Task: estimate the HSE06 result for a neutral uranium-site vacancy (v_U) in UVC2 [Pnma, No. 62] (32-atom host supercell, chemical potentials taken from the elemental phases) (remark: doubtful: it includes the strain energy of another functional's geometry).
Answer: energy of formation 6.27 eV

Task: estimate the r2SCAN result for a neutral As-on-Ga antisite (site 1 of 6) in InGa6P2As5 [Cm] (28-atom cell, from the pure elements).
Answer: energy of formation 2.53 eV

Task: estimate the WC result for a neutral tellurium-site vacancy (V_Te) (next to 5 Pb and 1 Sr) in SrPb3Te4 [Cmmm, No. 65] (32-atom host supercell, chemical potentials taken from the elemental phases) (remark: doubtful: it includes the strain energy of another functional's geometry).
Answer: energy of formation 2.60 eV

Task: estimate the MACE-MPA-0 (machine-learned potential) result for a neutral tin-site vacancy (V_Sn) (site 1 of 2) in ScPd12Sn3 [P4/mmm, No. 123] (32-atom host supercell, chemical potentials taken from the elemental phases).
Answer: energy of formation 3.25 eV

Q: What does optB88-vdW give for a neutral Sn vacancy in Zn2SnSe4 [P-42m] (28-atom cell, from the pure elements) (remark: doubtful: it includes the strain energy of another functional's geometry)?
A: The energy of formation is 2.54 eV.

Q: What does r2SCAN give for a neutral C vacancy in Zr4GaGeC2 [P-6m2] (32-atom cell, from the pure elements)?
A: The energy of formation is 3.43 eV.

Q: What does rMS-RPBEl give for a neutral Co vacancy (next to 5 Co and 7 Ni) in CoNi [Pmmn] (24-atom cell, Ni-rich) (remark: doubtful: it includes the strain energy of another functional's geometry)?
A: The energy of formation is 1.87 eV.

Q: What does LAK give for a neutral oxygen-site vacancy (V_O) (site 1 of 2) in BaSrW2O8 [I-4m2, No. 119] (36-atom host supercell, chemical potentials taken from the elemental phases) (remark: doubtful: it includes the strain energy of another functional's geometry)?
A: The energy of formation is 5.42 eV.

Task: estimate the r2SCAN+rVV10 result for neutral titanium on the strontium site (Ti_Sr) in SrTiF5 [C2/c, No. 15] (28-atom host supercell, chemical potentials taken from the elemental phases).
Answer: energy of formation 3.76 eV

Task: estimate the MS2 result for a neutral silicon-site vacancy (V_Si) (next to 4 Ge) in Ge4Si3C3 [Cm, No. 8] (30-atom host supercell, chemical potentials taken from the elemental phases) (remark: doubtful: it includes the strain energy of another functional's geometry).
Answer: energy of formation -0.98 eV

Q: What does PET-OMat-S (machine-learned potential) give for a neutral silicon-site vacancy (V_Si) in Cr5MnSi2 [P-4m2, No. 115] (32-atom host supercell, chemical potentials taken from the elemental phases)?
A: The energy of formation is 4.09 eV.

Task: estimate the LDA result for a neutral beryllium-site vacancy (V_Be) in BeZnS2 [I-42d, No. 122] (32-atom host supercell, chemical potentials taken from the elemental phases) (remark: doubtful: it includes the strain energy of another functional's geometry).
Answer: energy of formation 4.68 eV

Q: What does PBEsol give for a neutral oxygen-site vacancy (V_O) (site 2 of 3) in GeO2 (germanium dioxide) [Ima2, No. 46] (36-atom supercell, Ge-rich conditions)?
A: The energy of formation is 0.78 eV.

Task: estimate the HSE06 result for a neutral antimony-site vacancy (V_Sb) (site 1 of 3) in Ca2Pd3AgSb4 [P-4m2, No. 115] (30-atom host supercell, chemical potentials taken from the elemental phases) (remark: doubtful: it includes the strain energy of another functional's geometry).
Answer: energy of formation 0.98 eV

Task: estimate the r2SCAN result for a neutral oxygen-site vacancy (V_O) (next to 1 Hf and 1 Sc) in Ba3ScHf2O9 [P-3m1, No. 164] (30-atom host supercell, chemical potentials taken from the elemental phases).
Answer: energy of formation 0.41 eV

Q: What does r2SCAN give for a neutral zirconium-site vacancy (V_Zr) in ZrNbNiP [P21/m, No. 11] (32-atom host supercell, chemical potentials taken from the elemental phases)?
A: The energy of formation is 4.17 eV.

Q: What does r2SCAN give for a neutral titanium-site vacancy (V_Ti) (next to 6 Mo, 6 Nb and 2 Ti) in Ti5Nb5Mo2 [C2/m, No. 12] (36-atom host supercell, chemical potentials taken from the elemental phases)?
A: The energy of formation is 3.04 eV.

Q: What does r2SCAN give for a neutral titanium-site vacancy (V_Ti) (13-fold site) in Ti6NiBi2 [P31m, No. 157] (27-atom host supercell, chemical potentials taken from the elemental phases)?
A: The energy of formation is 1.70 eV.

Q: What does SevenNet-l3i5 (machine-learned potential) give for a neutral carbon-site vacancy (V_C) (next to 1 Cr, 1 Ta and 4 Zr) in CrZr2TaC4 [Cmmm, No. 65] (32-atom host supercell, chemical potentials taken from the elemental phases)?
A: The energy of formation is 0.63 eV.

Q: What does r2SCAN give for a neutral Ga-on-Rh antisite (5-fold site) in Sr2Rh3CuGa4 [P-4m2] (30-atom cell, from the pure elements)?
A: The energy of formation is 0.76 eV.

Q: What does PBEsol give for a neutral selenium-site vacancy (V_Se) (next to 4 Ni) in Ni5GaSe8 [I-4m2, No. 119] (28-atom host supercell, chemical potentials taken from the elemental phases)?
A: The energy of formation is 1.92 eV.

Q: What does r2SCAN give for a neutral indium-site vacancy (V_In) (next to 4 P) in In2Ga6P7As [Cm, No. 8] (32-atom host supercell, chemical potentials taken from the elemental phases) (remark: doubtful: it includes the strain energy of another functional's geometry)?
A: The energy of formation is 4.18 eV.

Q: What does r2SCAN+rVV10 give for neutral platinum on the nickel site (Pt_Ni) in Y3Pt2Ni [P21/m, No. 11] (24-atom host supercell, chemical potentials taken from the elemental phases)?
A: The energy of formation is -1.85 eV.

Task: estimate the HSE06 result for a neutral Si interstitial in RhSi2 [Cmce] (48-atom cell, Si-rich) (remark: doubtful: it includes the strain energy of another functional's geometry).
Answer: energy of formation 1.59 eV

Q: What does AM05 give for a neutral silicon-site vacancy (V_Si) in MgTl2SiTe4 [I-42m, No. 121] (32-atom host supercell, chemical potentials taken from the elemental phases) (remark: doubtful: it includes the strain energy of another functional's geometry)?
A: The energy of formation is 2.29 eV.

Q: What does LDA give for a neutral Sc vacancy (11-fold site) in Sc6Sn2Ge [P31m] (27-atom cell, from the pure elements) (remark: doubtful: it includes the strain energy of another functional's geometry)?
A: The energy of formation is 2.41 eV.

Task: estimate the WC result for a neutral barium-site vacancy (V_Ba) in BaAgI3 [C2/m, No. 12] (30-atom host supercell, chemical potentials taken from the elemental phases) (remark: doubtful: it includes the strain energy of another functional's geometry).
Answer: energy of formation 6.90 eV

Q: What does PBEsol give for neutral selenium on the silver site (Se_Ag) in Y4AgSeS2 [P2/m, No. 10] (32-atom host supercell, chemical potentials taken from the elemental phases)?
A: The energy of formation is -3.69 eV.

Q: What does PBEsol give for a neutral strontium-site vacancy (V_Sr) in Sr2PtH4 [I4/mmm, No. 139] (35-atom host supercell, chemical potentials taken from the elemental phases)?
A: The energy of formation is 5.08 eV.

Task: estimate the r2SCAN result for a neutral Pt vacancy in SrScPt2In [I-4m2] (25-atom cell, from the pure elements).
Answer: energy of formation 2.63 eV

Task: estimate the PBEsol result for a neutral Ba vacancy in Ba2Au4Ga3Sn [P-4m2] (30-atom cell, from the pure elements).
Answer: energy of formation 3.38 eV

Task: estimate the WC result for a neutral Ga interstitial in MgAu8Ga2 [P-1] (33-atom cell, from the pure elements) (remark: doubtful: it includes the strain energy of another functional's geometry).
Answer: energy of formation 0.88 eV